First-principles data

Formula & Case & Method & Shortest H-bond distance r(H···O), surface-donated [Å] & Largest Δr(C–O) upon adsorption [Å] & Largest Δr(Cu–O) upon adsorption [Å] \\
\hline
Cu(acac)2 adsorbed on α-cristobalite SiO2(101) with 4.9 single silanols per nm² & adsorbed without dissociation, 0.61/nm² & r2SCAN+rVV10 & 1.72 & 0.015 & -0.012 \\